Computed values

According to r²SCAN, O-site C with added H close to the a-SiO2/a-InGaZnO4 interface (6.4 Å deep in a-InGaZnO4, measured from interface 2) (remark: one site in one model; one charge is only metastable; the glass itself may hold the carrier; includes a wider rearrangement of the stack; an unsure charge correction; its depth differs with its charge; the same calculation in HSE06 missed its lab check) has a transition level above valence band of amorphous InGaZnO4 (+6/+5) of -0.73 eV and a transition level above valence band of amorphous InGaZnO4 (+5/+3) of 1.95 eV.
According to harmonic transition-state theory on rev-vdW-DF2, the dissociation of Si3H8* into SiH3SiH2SiH2* and H* on the Si-terminated TaSi2(10-12) surface precovered with 11.8 Si atoms/nm² (1.53 nm² surface supercell) (remark: this method missed its lab check on clean surfaces' barriers) has a log10 of the forward rate constant in s⁻¹ (200 °C) of 7.2, a log10 of the forward rate constant in s⁻¹ (300 °C) of 8.0, a log10 of the forward rate constant in s⁻¹ (400 °C) of 8.6, a log10 of the backward rate constant in s⁻¹ (300 °C, per site at unit coverages) of -1.2 and a log10 of the reaction probability per collision from the gas (300 °C) of -3.2.
According to PBEsol (partly with r²SCAN force constants) + T-matrix, tin substituting for boron (Sn_B) in zinc-blende boron nitride (in the q = +1 charge state) (remark: not checked against measurements; the defect's scattering is probably a little low; a charged defect's resonance can depend on the cell's size; from a small supercell, whose images affect the defect strongly) has a lowest resonant phonon-scattering frequency (sharp or broad, from the scattering phase shifts) of 5.4 THz.
According to r²SCAN+rVV10, the band of the twist of BH2 bonded to Si and Sn (mixed with the bend of SiH bonded to B, two Si and Sn; one mode per cell) at the reacting site after the step BH3(g) → BH2* + H* (at the two atoms of one dimer (bare Si and bare Sn)) on (2×1) reconstruction of clean Si(001) (2.4 nm² supercell) (remark: the product may have lower forms) has a harmonic wavenumber of 659 cm-1 and a harmonic wavenumber with D in place of H of 494 cm-1.
At the r²SCAN level, vacancy-mediated migration of nickel in IrAl (Pm-3m) (Al-site substitutional–vacancy pair, vacancy also on the Al site) shows a Bader charge of Ni (at the transition state) of 0.32 e, a magnetic moment of Ni (at the transition state) of 0.94 μB, a relaxation volume (at the transition state) of -0.8 Å³ and a shortest Ni-Ir distance (at the transition state) of 2.33 Å.
At the r²SCAN+rVV10 level, (CH3)3SiCl adsorbed on bare Re(0001) (0.95 intact molecules per nm²) (remark: at best metastable, as a reacted form is lower in r2SCAN+rVV10) shows a shortest bond from adsorbate Cl to surface Re of 2.66 Å and a largest change in Si-Cl bond length on adsorption of 0.054 Å.
According to GGA-PBEsol, the band of the symmetric N-H stretch of hydrogen-bonded NH2 bonded to Si (mixed with the N-H stretch of weakly hydrogen-bonded NH bonded to two Si; one mode per cell) at the reacting site after the step N-H* + N-Hf(NH2)3* → (N)2Hf(NH2)2* + NH3 (earlier: HfCl4 binds at N-H and loses Cl as HCl, then NH3 replaces the grafted group's Cl with NH2, releasing HCl (three times)) on β-Si3N4(0001) (NH2: 6.0 nm⁻², NH: 6.0 nm⁻²) (1.5 nm² supercell) (remark: such values missed their lab check in r2SCAN+rVV10; the product may have lower forms) has a harmonic wavenumber of 3263 cm-1.
According to B3LYP-D4/C-PCM, the second intermediate in the aqueous cleavage of the Ge-Ge bond of Ge(OH)2-Ge on an edge of a ten-atom cage cut from germanium and capped with H, as on a (100) face (a cluster model of germanium) by HF2⁻ (3 further explicit waters, etchant at 1 mol/L, associative path; at this point: with the bond broken and a new group on the center) has a Ge-Ge distance (bond to the leaving group) of 4.211 Å, a Ge-F distance (new bond) of 1.792 Å and an angle between the new bond and the bond to the leaving group of 145 degrees.
At the optB86b-vdW on r²SCAN geometries level, vacancy-mediated migration of platinum in tantalum nitride (TaN) (P-6m2) (N-site substitutional–vacancy pair, vacancy also on the N site) (remark: not checked against measurements; an upper bound; activation energies built on it missed their lab check) shows a migration barrier (within the (001) plane) of 4.16 eV, a upper bound on the migration barrier (in all three dimensions) of 4.41 eV and a top of the highest hop in which the guest moves (above the lowest guest-vacancy pair) of 1.29 eV.
At the r²SCAN level, an O atom (bonded to 2 In and 1 Ga at 1.93 to 2.16 Å) in amorphous In-Ga mixed oxide with a molar In-to-Ga ratio of 1:2 (quenched, defect-free, sample ID 6) (remark: such values missed their lab check; a learned potential made the glass) shows a quadrupole coupling C_Q of ¹⁷O of 3.55 MHz and a field-gradient asymmetry η of 0.20.
According to PBE0-D3(BJ)/SMD//B3LYP-D4, In–P bond cleavage in InCl2(H2O)-PH2 (a cluster model of InP) by OH⁻ in aqueous solution (reactants plus 3 explicit H2O, etchant conc. 1 M, hydrolysis route) (remark: this method missed its lab check; in ωB97M-V/SMD it lies below a neighboring minimum, so is no barrier from that side; includes the metal's uptake of water; the metal may hold too few waters) has a Gibbs energy of the second transition state relative to the separated reactants (In-P breaks, 25 °C) of 8.1 kJ/mol.
According to RPBE on rescaled r²SCAN geometries, interstitial C in MoN (Pnma) (most stable site, C taken from CH4 with release of H2) (remark: not checked against measurements; the defect's cell may have distorted, which slightly raises its energy) has a solution energy (without zero-point energy) of 4.51 eV and a solution energy (with zero-point energy from r2SCAN) of 3.97 eV.
At the r²SCAN ΔSCF on r²SCAN+rVV10 geometries level, a surface Zn atom (bonded to 2 F and 2 O, and to Br of the adsorbate; 2.6 Å below the adsorbate-free surface's top heavy atom) beside reacted HBr (split into Br (on Zn) and H (on O)) on fluorinated ZnO(10-10) (wurtzite) with F at 11.9 per nm² (θ = 0.75 nm⁻²) (remark: its lab check passed, but had no case like this; the surface is metastable, as it has a lower form; other products may be lower) shows a core-level Zn 2p3/2 binding-energy shift (relative to the substrate's own line) of 0.63 eV, an initial-state part of the Zn 2p3/2 shift (relative to the substrate's own line) of 0.17 eV and a final-state (screening) part of the Zn 2p3/2 shift (relative to the substrate's own line) of 0.46 eV.
According to RPBE on rescaled r²SCAN geometries, diffusion of interstitial carbon in titanium diboride (TiB2) (P6/mmm) (remark: not checked against measurements; one hop wasn't confirmed by a DFT saddle, so a barrier may be higher; reaching this path from the most stable site may cost more) has a migration barrier for diffusion in three dimensions (without zero-point energy) of 0.67 eV and a migration barrier for diffusion in three dimensions (with zero-point energy from r2SCAN) of 0.61 eV.
At the HSE level, the indium–vacancy pair (V_Ge–In_Ge) in germanium-I (at the measured lattice, charge 0, spin 1/2, about C2h symmetry, nucleus: Ge with 4 Ge at 2.45 to 2.48 Å, 4.16 Å from the atom with the most spin, mean of 2 alike) (remark: probably depends on the cell's size; sensitive to the k-mesh; rough, as it's sensitive to the k-mesh; the isotropic part lacks core polarization) shows a principal ⁷³Ge hyperfine value (smallest in size) of -11.2 MHz, a principal ⁷³Ge hyperfine value (middle in size) of -11.3 MHz and a principal ⁷³Ge hyperfine value (largest in size) of -13.7 MHz.
At the r²SCAN+rVV10 level, a shorted capacitor of wurtzite AlN (0001) between MoSi2(110) electrodes (8 cation planes thick, tetragonal MoSi2 strained to fit the film, abrupt single-domain model, polarized from bottom to top, with one N vacancy in the outermost layer at the bottom interface, one per 75 Å², neutral cell, planes counted from the interface that the polarization points away from) (remark: not checked against measurements; an electrode reconstructed) shows an out-of-plane polar cation-anion offset in cation plane 7 of 0.59 Å and an out-of-plane polar cation-anion offset in cation plane 8 of 0.62 Å.
According to HSE, B on Si's site next to Sc on Si's site in 4H-SiC (P63mc) (in its lowest form at each charge) (remark: the pair may not be bound; not checked against measurements) has a change in formation energy at a hydrostatic volume change of -1.5% (charge -2, Fermi level at the valence band top) of 80 meV, a change in formation energy at a hydrostatic volume change of +1.5% (charge -2, Fermi level at the valence band top) of -82 meV, a change in formation energy at -2% biaxial strain in the (001) plane (charge -2, Fermi level at the valence band top) of 128 meV, a change in formation energy at +2% biaxial strain in the (001) plane (charge -2, Fermi level at the valence band top) of -565 meV, a change in formation energy at -1% strain under uniaxial stress along [100] in the most favourable orientation (charge -2, Fermi level at the valence band top) of -85 meV and a change in formation energy at +1% strain under uniaxial stress along [100] in the most favourable orientation (charge -2, Fermi level at the valence band top) of -151 meV.
At the rev-vdW-DF2 level, SiH3 adsorbed on Rh(211) precovered with 1.7 hfac per nm² (1.78 nm² cell, hfac: hexafluoroacetylacetonate) (remark: this method missed its lab check on clean surfaces; an adsorbed state may be short-lived; the layer has a lower arrangement that the search missed; the search may have missed a lower arrangement of the layer) shows a formation energy (against SiH4(g) and H2(g)) of -2.45 eV.
At the r²SCAN on HSE06 geometries level, iron substituting for gallium adjacent to chlorine substituting for oxygen (Fe_Ga–Cl_O) in beta-gallium oxide (charge +1, spin 5/2, on the O site with 3 Ga at a mean 1.91 Å and the Ga site with 6 O at a mean 2.00 Å, about C1 symmetry, nucleus: O with 3 Ga at 1.88 to 2.09 Å and 1 Fe at 2.06 Å, 2.06 Å from the atom with the most spin) shows a quadrupole coupling eQVzz/h of ¹⁷O of -2.64 MHz and a net spin on the atom (in its Voronoi cell) of 0.101 electrons.
According to r²SCAN+rVV10, a shorted capacitor of polar (Pca21) Hf0.5Zr0.5O2 (001) between Ti-ended TiN(111) electrodes (8 cation planes thick, ordered alloy, rock-salt TiN strained to fit the film, abrupt single-domain model, polarization counted from cubic fluorite, with 1/2 O added and 1/2 H added for each outermost cation at its top interface, at the top electrode) (remark: this method missed its lab check; includes any change in the interface's bonding) has a change in the electron barrier on polarization switching (pointing away from the electrode minus toward it) of -0.24 eV and an effective screening length of -0.020 Å.
According to PBEsol on r²SCAN+rVV10 geometries, a free-standing (001) slab of polar orthorhombic (Pca21) HfO2 with 6 cation layers (P ∥ c, 1×2 supercell of area 52 Å², 2 OH⁻/H⁺ adsorbate pairs on the +/− polar faces, 2 Sm on Hf sites plus 1 V_O, dopants in the first cation layer at the − face) (remark: not checked against measurements; sensitive to the arrangement of H) has a change on doping in the vacuum-level step (polarization's positive face minus polarization's negative face) of -0.76 eV.
According to LC-ωPBE-D3(BJ)/SMD//B3LYP-D4, aqueous-phase scission of the yttrium–oxygen bond in Y(OH)2(H2O)-OY(OH)2(H2O) (a molecular model for Y2O3) by the F⁻ ion (3 additional explicit H₂O, etchant at 1 mol L⁻¹, path starting with binding of the new group at the metal center) (remark: this method missed its lab check; rough, as its top isn't a saddle; the metal has fewer neighbors than in many solids, so may react far more easily than its film; the metal may hold too few waters; ωB97M-V's barriers on metals are below measured ones; forms with a further bridge, which can be much lower, were left out) has a Gibbs energy barrier at 25 °C (largest rise from the reactants or any minimum reached first) of 27.9 kJ/mol and a log10 of the Eyring rate per bond in s⁻¹ (25 °C, 1 mol/L of etchant) of 7.9.
At the r²SCAN level, brittle cleavage along a (111) sheet of As solutes occupying Si lattice sites in cobalt disilicide (CoSi2) (Fm-3m) (fluorite prototype, 2.05 As/nm² or 1 per 4 primitive cells in the plane, uncharged cell, cleavage between planes with d = 1.53 Å, Si outermost on both fracture surfaces) (remark: not checked against measurements) shows a change in the relaxed work of separation per As atom (its segregation energy from the crystal to the new surface, negative if it embrittles) of -1.41 eV, a relative change in the relaxed work of separation (from the pure crystal's) of -13.8 % and a relaxed work of separation (both faces together) of 2.89 J/m².
According to PBEsol on r²SCAN geometries, iridium substituting for nitrogen (Ir_N) in dititanium nitride (Ti2N) (P4_2/mnm) (remark: not checked against measurements) has a solution energy (against bulk Ir and N2) of 7.20 eV.